First-principles data

formula & symmetry & case & theory & remark & formation energy [eV per atom] \\
\hline
tetragonal Cr$_{5}$VTa$_{4}$ & P4/mmm, no. 123 & - & r2SCAN+rVV10 & - & 0.1 \\
tetragonal In$_{2}$AsSb & P4/nmm, no. 129 & started as Pmmn & HSE06 & doubtful: it includes the strain energy of another functional's geometry & 0.0 \\
Ag2HgSiSe4 & Pmn21 & - & r²SCAN & - & -0.3 \\
monoclinic Hf$_{3}$PdCoSi$_{4}$ & Cm, no. 8 & - & PET-OMat-S (machine-learned potential) & - & -0.7 \\